DFT results

HSE06 hybrid DFT predicts that near-interfacial H_i defect in an a-HfO₂/a-SiO₂ stack (depth of 0.8 Å in amorphous SiO₂ from interface 1, 1 O neighbor(s) in charge state +1, 1 Hf neighbor(s) in charge state -1, E_F = E_VBM of a-HfO₂, referenced to molecular H₂) (remark: one site in one model; includes a wider rearrangement of the stack; not converged with the cell's size; not checked against measurements) has a formation energy (q = -1) of 4.33 eV. LC-ωPBE-D3(BJ)/SMD//B3LYP-D4 gives the aqueous cleavage of the Si-O bond of SiF2-O in the ring SiF2O(SiH2O)3 (a cluster model of SiO2) by acid hydrolysis with H3O⁺ (3 additional explicit water molecules, 1 M etchant, associative mechanism) (remark: this method missed its lab check; probably too high, as the hydronium must stay beside the bond) a relative Gibbs energy of intermediate 3 (adduct, 25 °C, separated reactants = 0) of 74.4 kJ mol⁻¹ and a Gibbs energy ΔG of the post-reactive complex relative to the reactants at infinite separation (25 °C) of 55.3 kJ mol⁻¹. HSE06 hybrid DFT predicts that B_Te defect in a free-standing 2H-MoTe₂ monolayer (remark: such values missed their lab check) has a (+/0) defect level above the top of the valence band of -0.01 eV, a (+/0) defect level below the bottom of the conduction band of 1.58 eV, a (+1/0) transition level referenced to vacuum of -5.23 eV, a (0/-) defect level above the top of the valence band of 0.65 eV, a (0/-) defect level below the bottom of the conduction band of 0.92 eV and a (0/-1) transition level referenced to vacuum of -4.57 eV. r2SCAN meta-GGA predicts that gallium interstitial in amorphous Si₃N₄ (defect charge +1, energetically preferred site of each cell, arithmetic mean over cells) (remark: this method missed its lab check; a learned potential made the glass; the guest binds to a flaw of the glass in some cells) has a first-neighbour distance of the Ga atom of 1.99 Å. ωB97M-V//ωB97X-D3(BJ) predicts that the gas-phase dissociation ZnCpCl⁺ (rearranged) → ZnCp + Cl⁺ (remark: not checked against measurements) has an E_diss at 0 K of 8.83 eV. r2SCAN+rVV10 predicts that wurtzite ZnO doped with 25% Be on the cation sites ((0001) film, -2% epitaxial strain, one Zn₃₆Be₁₂O₄₈ SQS supercell) (remark: this method missed its lab check) has a high-frequency dielectric constant perpendicular to the c axis of 3.85 and an optical dielectric constant along the c-axis of 4.00. harmonic transition-state theory on rev-vdW-DF2 gives the reaction SiBrCl* → SiBr* + Cl* on Si-terminated hexagonal MoSi2(10-11) (remark: this method missed its lab check on barriers) a log10 of the forward rate coefficient in s⁻¹ at 200 °C of 10.0, a log10 of the forward rate coefficient in s⁻¹ at 300 °C of 10.4, a log10 of the forward rate coefficient in s⁻¹ at 400 °C of 10.6 and a log10 of the backward rate constant in site⁻¹ s⁻¹ at 300 °C and unit coverages of 6.3. HSE06 on r2SCAN geometries gives an In atom (bonded to 6 O; 3.57 Å from the defect) at an O vacancy (charge +2; the missing O was bonded to 3 In and 1 Ga; nearest metals Ga at 2.1 Å, In at 2.5 Å, In at 2.5 Å, In at 2.7 Å and In at 3.3 Å) in a-InGaZnO (In:Ga:Zn = 3:1:1) (remark: such values missed their lab check, which had only other elements; a learned potential made the glass) a quadrupole coupling constant C_Q of ¹¹⁵In of -218 MHz. LAK ΔSCF on r2SCAN geometries predicts that an O atom (neighbours Zn at 2.10 Å (which has 4 O), In at 2.15 Å (6 O), In at 2.18 Å (6 O), In at 2.32 Å (6 O); 2.55 Å from the defect) at interstitial H (charge -1; as H on metal; nearest metals Zn at 1.8 Å, In at 2.0 Å, Zn at 2.1 Å, Ga at 3.1 Å and Ga at 3.4 Å) in amorphous phase of InGaZnO₄ (3 K/ps quench) (remark: not checked against measurements; a learned potential made the glass; usually not the lowest form at this charge; includes a lasting rearrangement of the glass; without the cell's charged background, about 0.2 eV higher per unit of positive charge) has an O 1s chemical shift in binding energy, referenced to the average of all O sites in the defect-free film of -0.78 eV. HSE06 hybrid DFT gives a Si dangling bond backed by two C and one N near the nitrided SiO$_{2}$/4H-SiC(11-20) interface (0.6 Å into the 4H-SiC from interface 1, total charge 0, reaction: Si-H + HF → Si-F + H2) (remark: one path at one site in one model; an end point may not be fully relaxed; the products have a lower arrangement; not checked against measurements) a final-state energy relative to the isolated neutral passivated site and gas-phase HF of -0.27 eV. CCSD(T)//ωB97X-D3(BJ) gives the gas-phase dissociative ionization e⁻ + YH2(OH) → YH(OH)⁺ + H + 2 e⁻ (remark: not checked against measurements) a thermochemical threshold at 0 K of 8.93 eV. ωB97M-V/SMD//B3LYP-D4 predicts that the aqueous cleavage of the Hf-O bond of Hf(OH)3-OAl(OH)2(H2O) (a cluster model of doped or mixed HfO2) by HF (3 additional explicit H₂O, etchant at 1 mol L⁻¹, path starting with binding of the new group at the metal center) (remark: this method missed its lab check; the change with temperature is unreliable; the metal has fewer neighbors than in many solids, so may react far more easily than its film; the metal may hold too few waters; ωB97M-V's barriers on metals are below measured ones; forms with a further bridge, which can be much lower, were left out) has a ΔG‡(80 °C, largest rise from reactants or any earlier minimum) of 53.3 kJ mol⁻¹ and a decadic logarithm of the Eyring–Polanyi rate per bond in s⁻¹ at 80 °C with etchant at 1 mol dm⁻³ of 5.0.